Calculated properties

Task: estimate the LAK on r²SCAN geometries result for a Ga atom (bonded to 4 O; 3.33 Å from the defect) at an O vacancy holding one H (charge -1; as H on metal; the missing O was bonded to 2 Ga and 1 Zn; nearest metals Ga at 1.4 Å, Zn at 1.5 Å, Ga at 2.1 Å, Zn at 3.1 Å and Ga at 3.3 Å) in amorphous GaZnO_x (Ga/Zn = 2/1) (remark: such values missed their lab check; a learned potential made the glass; metals trap two of the electrons, and in HSE06 such forms are almost never as stable as charge +1; the sign means little, as η is near 1).
Answer: quadrupole coupling C_Q of ⁷¹Ga -13.6 MHz

Task: estimate the HSE06 on r²SCAN geometries result for a Ga atom (bonded to 4 O; to 5 O without the defect; 3.82 Å from the defect) at an O vacancy (charge +2; the missing O was bonded to 3 Ga; nearest metals Ga at 2.4 Å, Ga at 2.4 Å, Ga at 3.0 Å, Ga at 3.2 Å and Ga at 3.5 Å) in amorphous-phase Ga2O3 (remark: such values missed their lab check; a learned potential made the glass; includes a lasting rearrangement of the glass).
Answer: quadrupole coupling C_Q of ⁷¹Ga 18.8 MHz

Q: What does DFT-r2SCAN give for a Ga atom (bonded to 4 O; 3.37 Å from the defect) at an O vacancy holding one H (charge -1; as H on metal; the missing O was bonded to 3 Ga; nearest metals Ga at 1.9 Å, Ga at 2.0 Å, Ga at 2.6 Å, Ga at 3.2 Å and Ga at 3.4 Å) in amorphous InGaO_x (In/Ga = 1/5) (remark: such values missed their lab check; a learned potential made the glass; metals trap two of the electrons, and in HSE06 such forms are almost never as stable as charge +1)?
A: The quadrupole coupling C_Q of ⁷¹Ga is 20.3 MHz and the field-gradient asymmetry η is 0.32.

Q: What does LAK on r²SCAN geometries give for a Ga atom (bonded to 5 O; to 4 O without the defect; 3.89 Å from the defect) at an O vacancy holding one H (charge -1; as H on metal; the missing O was bonded to 2 In and 1 Ga; nearest metals Ga at 1.8 Å, In at 2.2 Å, In at 2.2 Å, Ga at 3.4 Å and In at 3.5 Å) in amorphous mixed oxide of indium, gallium and zinc in the atomic proportions 2:3:1 (remark: such values missed their lab check; a learned potential made the glass; it may ionize in a larger cell; metals trap two of the electrons, and in HSE06 such forms are almost never as stable as charge +1; includes a lasting rearrangement of the glass)?
A: The quadrupole coupling C_Q of ⁷¹Ga is -12.0 MHz.

Task: estimate the HSE06 on r²SCAN geometries result for a Ga atom (bonded to 5 O at 1.86 to 2.08 Å) in amorphous phase of InGaZnO4 (3 K/ps quench) (defect-free, melt-quenched sample 7) (remark: such values missed their lab check; a learned potential made the glass).
Answer: quadrupole coupling C_Q of ⁷¹Ga 20.1 MHz

Q: What does DFT-r2SCAN give for a Ga atom (bonded to 4 O at 1.80 to 1.90 Å) in amorphous In-Ga-Zn oxide (In:Ga:Zn = 2:1:1) (defect-free, quenched sample 3) (remark: such values missed their lab check; a learned potential made the glass)?
A: The quadrupole coupling C_Q of ⁷¹Ga is 17.3 MHz and the field-gradient asymmetry η is 0.57.

Q: What does HSE06 on r²SCAN geometries give for a Ga atom (bonded to 4 O; 3.31 Å from the defect) at an O vacancy holding two H (charge +2; as one H on metal and a hydroxyl; the missing O was bonded to 4 Ga; nearest metals Ga at 1.8 Å, Ga at 2.0 Å, Ga at 2.2 Å, Ga at 2.2 Å and Ga at 3.3 Å) in amorphous InGaO_x (In/Ga = 1/2) (remark: such values missed their lab check; a learned potential made the glass)?
A: The quadrupole coupling C_Q of ⁷¹Ga is -21.5 MHz.

Task: estimate the LAK on r²SCAN geometries result for a Ga atom (with a share of the trapped electrons; neighbours O at 1.86, 1.87 and 1.94 Å; nearest metal In at 2.53 Å; 2.6 Å from the defect) at interstitial H (charge -1; as a hydroxyl; nearest metals Ga at 2.6 Å, In at 2.6 Å, In at 2.6 Å, In at 2.7 Å and In at 3.2 Å) in amorphous InGaO_x (In/Ga = 1/1) (remark: such values missed their lab check; a learned potential made the glass; it may ionize in a larger cell; metals trap two of the electrons, and in HSE06 such forms are almost never as stable as charge +1).
Answer: quadrupole coupling C_Q of ⁷¹Ga 21.6 MHz and field-gradient asymmetry η 0.67

Task: estimate the r²SCAN with semicore states result for a Ga atom (bonded to 4 O at 1.81 to 1.88 Å) in amorphous mixed oxide of indium, gallium and zinc in the atomic proportions 2:2:1 (defect-free, melt-quenched sample 2) (remark: such values missed their lab check; a learned potential made the glass).
Answer: quadrupole coupling C_Q of ⁷¹Ga 11.9 MHz

Task: estimate the LAK on r²SCAN geometries result for a Ga atom (bonded to 4 O; 2.84 Å from the defect) at interstitial H (charge +1; as a hydroxyl; nearest metals Zn at 2.3 Å, Zn at 2.6 Å, In at 2.6 Å, In at 2.6 Å and Ga at 2.8 Å) in amorphous mixed oxide of indium, gallium and zinc in the atomic proportions 5:1:3 (remark: such values missed their lab check; a learned potential made the glass; the sign means little, as η is near 1).
Answer: quadrupole coupling C_Q of ⁷¹Ga 19.5 MHz

Task: estimate the DFT-r2SCAN result for a Ga atom (bonded to 4 O; 3.07 Å from the defect) at interstitial H (charge -1; as H on metal; nearest metals Ga at 1.5 Å, Ga at 3.0 Å, In at 3.0 Å, Ga at 3.1 Å and Ga at 3.2 Å) in amorphous InGaO_x (In/Ga = 3/1) (remark: such values missed their lab check; a learned potential made the glass; usually not the lowest form at this charge).
Answer: quadrupole coupling C_Q of ⁷¹Ga 24.3 MHz and field-gradient asymmetry η 0.05

Task: estimate the DFT-r2SCAN result for a Ga atom (bonded to 4 O; to 5 O without the defect; 3.70 Å from the defect) at interstitial H (charge -1; as a hydroxyl; nearest metals Zn at 2.4 Å, Ga at 2.4 Å, Ga at 2.9 Å, Ga at 3.1 Å and Ga at 3.6 Å) in amorphous GaZnO_x (Ga/Zn = 5/1) (remark: such values missed their lab check; a learned potential made the glass; metals trap two of the electrons, and in HSE06 such forms are almost never as stable as charge +1; includes a lasting rearrangement of the glass).
Answer: quadrupole coupling C_Q of ⁷¹Ga -18.9 MHz and field-gradient asymmetry η 0.36

Q: What does DFT-r2SCAN give for a Ga atom (bonded to 4 O; 2.68 Å from the defect) at an O vacancy (charge +2; the missing O was bonded to 1 In, 1 Ga and 1 Zn; nearest metals Ga at 2.3 Å, Zn at 2.4 Å, In at 2.5 Å, Ga at 2.7 Å and Zn at 3.2 Å) in amorphous mixed oxide of indium, gallium and zinc in the atomic proportions 1:3:6 (remark: such values missed their lab check; a learned potential made the glass; the sign means little, as η is near 1)?
A: The quadrupole coupling C_Q of ⁷¹Ga is 13.3 MHz and the field-gradient asymmetry η is 0.94.

Task: estimate the HSE06 on r²SCAN geometries result for a Ga atom (bonded to 4 O at 1.81 to 1.93 Å) in amorphous Ga-Zn oxide (Ga:Zn = 1:5) (defect-free, quenched sample 2) (remark: such values missed their lab check; a learned potential made the glass).
Answer: quadrupole coupling C_Q of ⁷¹Ga -16.1 MHz

Task: estimate the HSE06 on r²SCAN geometries result for a Ga atom (bonded to 4 O; 3.58 Å from the defect) at interstitial H (charge -1; as H on metal; nearest metals Ga at 1.6 Å, Ga at 2.4 Å, Zn at 2.4 Å, Zn at 2.9 Å and In at 3.2 Å) in amorphous mixed oxide of indium, gallium and zinc in the atomic proportions 5:1:6 (remark: such values missed their lab check; a learned potential made the glass; usually not the lowest form at this charge).
Answer: quadrupole coupling C_Q of ⁷¹Ga 15.8 MHz

Task: estimate the LAK on r²SCAN geometries result for a Ga atom (bonded to 5 O; to 4 O without the defect; 3.84 Å from the defect) at an O vacancy holding one H (charge -1; as H on metal; the missing O was bonded to 1 In, 1 Ga and 1 Zn; nearest metals Zn at 1.8 Å, In at 2.3 Å, Ga at 2.8 Å, Zn at 3.2 Å and Ga at 3.5 Å) in amorphous mixed oxide of indium, gallium and zinc in the atomic proportions 1:3:2 (remark: such values missed their lab check; a learned potential made the glass; metals trap two of the electrons, and in HSE06 such forms are almost never as stable as charge +1; includes a lasting rearrangement of the glass).
Answer: quadrupole coupling C_Q of ⁷¹Ga -15.2 MHz

Q: What does HSE06 on r²SCAN geometries give for a Ga atom (bonded to 5 O at 1.86 to 2.00 Å) in amorphous InGaO_x (In/Ga = 2/1) (defect-free, melt-quenched sample 2) (remark: such values missed their lab check; a learned potential made the glass)?
A: The quadrupole coupling C_Q of ⁷¹Ga is 9.4 MHz.

Task: estimate the HSE06 on r²SCAN geometries result for a Ga atom (bonded to 4 O; 2.98 Å from the defect) at an O vacancy (charge +2; the missing O was bonded to 1 Ga and 3 Zn; nearest metals Ga at 2.1 Å, Zn at 2.2 Å, Zn at 2.2 Å, Zn at 2.2 Å and Ga at 3.0 Å) in amorphous Ga-Zn oxide (Ga:Zn = 1:1) (remark: such values missed their lab check; a learned potential made the glass; includes a lasting rearrangement of the glass).
Answer: quadrupole coupling C_Q of ⁷¹Ga 12.4 MHz

Task: estimate the DFT-r2SCAN result for a Ga atom (neighbours O at 1.87, 1.90, 1.93, 1.97 and 2.18 Å; nearest metal In at 2.94 Å; 2.25 Å from the defect) at interstitial H (charge +1; as a hydroxyl; nearest metals Ga at 2.3 Å, Zn at 2.4 Å, Zn at 2.5 Å, Zn at 2.6 Å and In at 3.1 Å) in amorphous mixed oxide of indium, gallium and zinc in the atomic proportions 1:1:2 (remark: such values missed their lab check; a learned potential made the glass).
Answer: quadrupole coupling C_Q of ⁷¹Ga 12.8 MHz and field-gradient asymmetry η 0.47

Q: What does DFT-r2SCAN give for a Ga atom (bonded to 4 O; 3.20 Å from the defect) at interstitial H (charge -1; as H on metal; nearest metals Zn at 1.7 Å, In at 1.8 Å, Zn at 2.6 Å, Ga at 3.2 Å and Zn at 3.2 Å) in amorphous mixed oxide of indium, gallium and zinc in the atomic proportions 1:1:4 (remark: such values missed their lab check; a learned potential made the glass; usually not the lowest form at this charge)?
A: The quadrupole coupling C_Q of ⁷¹Ga is -11.7 MHz and the field-gradient asymmetry η is 0.77.

Q: What does LAK on r²SCAN geometries give for a Ga atom (with a share of the trapped electrons; neighbours O at 1.82, 1.89 and 1.89 Å; nearest metal Ga at 2.52 Å; 1.57 Å from the defect) at an O vacancy (charge 0; the missing O was bonded to 2 Ga and 1 Zn; nearest metals Ga at 1.5 Å, Ga at 1.6 Å, Zn at 2.0 Å, Zn at 2.7 Å and Zn at 3.6 Å) in amorphous Ga-Zn oxide (Ga:Zn = 1:2) (remark: such values missed their lab check; a learned potential made the glass)?
A: The quadrupole coupling C_Q of ⁷¹Ga is -14.1 MHz and the field-gradient asymmetry η is 0.71.

Q: What does HSE06 on r²SCAN geometries give for a Ga atom (bonded to 4 O; 2.78 Å from the defect) at interstitial H (charge +1; as a hydroxyl; nearest metals Ga at 2.4 Å, Zn at 2.7 Å, In at 2.7 Å, Ga at 2.8 Å and In at 3.0 Å) in amorphous mixed oxide of indium, gallium and zinc in the atomic proportions 1:2:1 (remark: such values missed their lab check; a learned potential made the glass)?
A: The quadrupole coupling C_Q of ⁷¹Ga is 15.1 MHz.

Q: What does r²SCAN with semicore states give for a Ga atom (bonded to 4 O at 1.84 to 1.89 Å) in amorphous mixed oxide of indium, gallium and zinc in the atomic proportions 3:1:1 (defect-free, melt-quenched sample 3) (remark: such values missed their lab check; a learned potential made the glass)?
A: The quadrupole coupling C_Q of ⁷¹Ga is 15.4 MHz.

Task: estimate the DFT-r2SCAN result for a Ga atom (neighbours O at 1.87, 1.90, 1.92 and 2.01 Å; H at 1.78 Å; nearest metal Ga at 3.13 Å; 1.78 Å from the defect) at an O vacancy holding one H (charge -1; as H on metal; the missing O was bonded to 1 In and 2 Ga; nearest metals Zn at 1.7 Å, In at 1.8 Å, In at 2.3 Å, In at 2.4 Å and Ga at 3.5 Å) in amorphous mixed oxide of indium, gallium and zinc in the atomic proportions 4:1:1 (remark: such values missed their lab check; a learned potential made the glass; metals trap two of the electrons, and in HSE06 such forms are almost never as stable as charge +1).
Answer: quadrupole coupling C_Q of ⁷¹Ga 9.1 MHz and field-gradient asymmetry η 0.53